{"formula": "MgPbSSe", "sg": "P6̄m2, No. 187", "case": "biaxially strained by -0.8% in the (0001) plane", "xc": "SCAN", "strain energy E_s [meV atom⁻¹]": 1.700, "direction-averaged in-plane stress σ_ip (positive for tension) [GPa]": -0.919}
{"formula": "L10 NiFe", "case": "applied [001]–[110] shear of +2.25%", "xc": "MACE-MPA-0 (machine-learned potential)", "strain energy E_s [meV atom⁻¹]": 2.069, "shearing stress (τ) [GPa]": 2.588}
{"formula": "ordered W₀.₅Mo₀.₅S₁.₅Se₀.₅", "case": "sheet, -1% in-plane uniaxial strain perpendicular to the shortest lattice vector", "xc": "GFN1-xTB (tight binding)", "strain energy E_s [meV atom⁻¹]": 0.903, "uniaxial membrane stress (negative in compression) [N/m]": -0.962}
{"formula": "La₃Li₂Sn₂", "sg": "Immm, No. 71", "case": "+2.4% (001) biaxial strain, out-of-plane dimension fixed", "xc": "PET-MAD-S 1.6 (machine-learned potential)", "strain energy E_s [meV atom⁻¹]": 11.25, "direction-averaged in-plane stress σ_ip (positive for tension) [GPa]": 2.431}
{"formula": "stannite Cu₂HgSiTe₄", "sg": "I4̄2m, No. 121", "case": "ε_[100] = -1%, uniaxial", "xc": "PET-MAD-S 1.6 (machine-learned potential)", "strain energy E_s [meV atom⁻¹]": 0.349, "stress along the uniaxial loading direction (positive for tension) [GPa]": -0.382}
{"formula": "Ta₃W₂Mo", "sg": "Cmmm, No. 65", "case": "biaxially strained by +0.5% in the (100) plane", "xc": "GGA-PBEsol", "remark": "doubtful", "strain energy E_s [meV atom⁻¹]": 0.800}
{"formula": "Y₂Pt₃PdAl₂", "sg": "P3m1, No. 156", "case": "ε_[0001] = -1.5%, uniaxial", "xc": "MACE-MPA-0 (machine-learned potential)", "strain energy E_s [meV atom⁻¹]": 1.894, "stress along the uniaxial loading direction (positive for tension) [GPa]": -2.125}
{"formula": "Sn", "sg": "Cmcm", "case": "+3% biaxial strain in the (001) plane, other dimensions held", "xc": "r²SCAN", "strain energy E_s [meV atom⁻¹]": 19.52, "direction-averaged in-plane stress σ_ip (positive for tension) [GPa]": 2.524}
{"formula": "NaSrSb", "sg": "P63/mmc", "case": "+0.5% uniaxial strain along [1-100]", "xc": "rSCAN", "strain energy E_s [meV atom⁻¹]": 0.019, "stress along the uniaxial loading direction (positive for tension) [GPa]": 0.035}
{"formula": "CuGaTeS", "sg": "Cc, No. 9", "case": "biaxially strained by +1% in the (001) plane", "xc": "GGA-PBEsol", "strain energy E_s [meV atom⁻¹]": 1.052, "direction-averaged in-plane stress σ_ip (positive for tension) [GPa]": 0.793}
{"formula": "In₆WO₁₂", "sg": "R3̄, No. 148", "case": "biaxially strained by +0.75% in the (112̄0) plane", "xc": "r²SCAN", "strain energy E_s [meV atom⁻¹]": 0.985, "direction-averaged in-plane stress σ_ip (positive for tension) [GPa]": 1.938}
{"formula": "Lu₂SSe₂", "sg": "Immm, No. 71", "case": "ε_[001] = +1%, uniaxial", "xc": "SevenNet-0 (machine-learned potential)", "strain energy E_s [meV atom⁻¹]": 0.344, "stress along the uniaxial loading direction (positive for tension) [GPa]": 0.396}